Computed values

Crystal & Symmetry & System & Functional & Remark & Result \\
\hline
Cu$_{2}$Ca$_{3}$O$_{4}$Cl$_{2}$(001) slab & I4/mmm, No. 139 & Cl-terminated, with Ca beneath & DFT (r2SCAN) & - & outer atoms move out from slab middle (Cl) 0.05 Å \\
Al$_{4}$BaS$_{7}$(100) slab & Pmn2$_{1}$, No. 31 & AlS$_{2}$-terminated, with Al$_{2}$S$_{2}$ beneath, from the bulk band edges & hybrid DFT (HSE06) & - & ionization energy 7.0 eV \\
Al$_{x}$V$_{1-x}$Sb (x = 0.733) & F-43m, No. 216 & random substitutional alloy & r2SCAN+rVV10 & - & formation energy -0.1 eV per atom \\
Zn$_{2}$CuLa(001) slab & Cmcm, No. 63 & terminated by a half layer of Zn, with Zn beneath and, on the other side, terminated by a half layer of Zn, with LaCu beneath & DFT (r2SCAN) & - & mean surface energy 1.16 J/m²; mean tensile surface stress averaged over directions 0.4 N/m \\
Ba2CoSi2O7 & P-421m & (101) surface, ending in O (out of SiO3) over Ba, SiO2 (out of SiO3) and Co & r2SCAN+U & - & outer atoms move out from slab middle (O) -0.16 Å \\
AuPdY$_{2}$(10-1) slab & P2$_{1}$/m, No. 11 & Au-terminated, with Y beneath & DFT (r2SCAN) & - & tensile surface stress averaged over directions 0.6 N/m \\
BeGeAs$_{2}$ & I-42d, No. 122 & vacant Ge site, at the allowed chemical potentials that minimize its formation energy & r2SCAN with HSE06 band edges & further charges may be stable & formation energy with Fermi level in mid gap 1.97 eV \\
Cu2MgSnTe4 & I-4 & (103) surface, ending in Te over Cu, from the bulk band edges & r2SCAN+rVV10 & - & ionization energy 5.3 eV \\
CaSrN & R3m, No. 160 & - & r2SCAN+rVV10 & - & exfoliation energy 69.4 meV/Å²; exfoliation energy 273 meV/atom; layer states at Fermi level 0.52 per eV per atom; layer step in vacuum level 0.10 eV; layer thickness between outermost nuclei 2.62 Å \\
ordered GaSb$_{0.75}$As$_{0.25}$ & P-43m, No. 215 & Si replacing Ga & hybrid DFT (HSE06) & - & transition level above valence band (+1/0) 0.47 eV; transition level below conduction band (+1/0) 0.00 eV \\
KLaFe(CN)6 & P-31c & (10-12) surface, ending in N over N (out of C2N), 2 C (out of C2N) and N & DFT (r2SCAN) & - & surface energy 0.5 J/m² \\
orthorhombic perovskite ZrCaS$_{3}$ & - & Ni replacing Zr & r2SCAN with HSE06 band edges & further charges may be stable & unpaired electrons (charge 0) 0.00; unpaired electrons (charge -1) 1; unpaired electrons (charge -2) 2 \\
PdAg$_{2}$O$_{2}$(013) slab & Immm, No. 71 & O-terminated, with Ag beneath & DFT (r2SCAN) & - & tensile surface stress averaged over directions 1.2 N/m \\
NbBaSbO$_{6}$ & P-31c, No. 163 & F replacing O & r2SCAN with HSE06 band edges & - & unpaired electrons (charge +1) 0.00; unpaired electrons (charge 0) 1; unpaired electrons (charge -1) 0.00 \\
MgZnTe2 & P-4m2 & interstitial H, in the growth that favours it most & r2SCAN+rVV10 with HSE06 band edges & - & formation energy with Fermi level at valence band top (charge +1) 0.89 eV; formation energy with Fermi level at valence band top (charge -1) 3.16 eV \\
Fe$_{2}$YSi$_{2}$(001) slab & I4/mmm, No. 139 & terminated by a half layer of Y, with Si beneath & DFT (r2SCAN) & - & work function 2.5 eV \\
RhGa3 & P42/mnm & (001) surface, ending in 1.5 Ga (out of 2 Ga) over RhGa & DFT (r2SCAN) & - & work function 4.3 eV \\
Cu$_{2}$SrO$_{2}$(001) slab & I4$_{1}$/amd, No. 141 & terminated by a half layer of SrO$_{2}$, with 2 Cu beneath, from the bulk band edges & hybrid DFT (HSE06) & - & electron affinity 1.3 eV \\
CsCl-type CsI & - & Schottky pair & hybrid DFT (HSE06) & not checked against measurements & formation energy (far apart and fully charged) 1.00 eV \\
ordered Hg$_{0.5}$Zn$_{0.5}$S & Cm, No. 8 & vacant Hg site, at (0, 0, 0), Wyckoff 2a & r2SCAN with HSE06 band edges & further charges may be stable & transition level above valence band (+4/+2) 0.03 eV; transition level below conduction band (+4/+2) 1.49 eV; transition level above valence band (+2/0) 0.44 eV; transition level below conduction band (+2/0) 1.08 eV; transition level above valence band (0/-2) 0.60 eV; transition level below conduction band (0/-2) 0.92 eV \\
YLa$_{3}$S$_{4}$ & C2/m, No. 12 & S vacancy hopping, path: the easiest that leads in all three directions & r2SCAN on a learned potential's paths & - & migration barrier in all three directions 3.16 eV \\
Sc4As3Se & Cmmm & (110) surface, ending in half a plane of AsSe over 2 Sc & DFT (r2SCAN) & - & surface energy 1.5 J/m² \\
Sn$_{2}$Sc$_{6}$O(111) slab & Fm-3m, No. 225 & O-terminated, with Sc$_{3}$Sn beneath and, on the other side, Sc$_{3}$Sn-terminated, with Sc$_{3}$Sn beneath & DFT (r2SCAN) & - & mean surface energy 1.00 J/m²; mean tensile surface stress averaged over directions 0.4 N/m \\
Ni$_{3}$Ta$_{2}$S$_{8}$ & Pbam, No. 55 & S self-interstitial & r2SCAN with HSE06 band edges & - & transition level above valence band (+2/0) 0.46 eV; transition level below conduction band (+2/0) 0.63 eV \\